DFT results

crystal, symmetry, method, remark, ΔE_mix vs. I4/mmm Au₂Al and I4/mmm Ag₂Al [meV atom⁻¹]
AgAu3Al2, Amm2, r2SCAN, doubtful: the cell and its end members may not have kept one structure, -22.31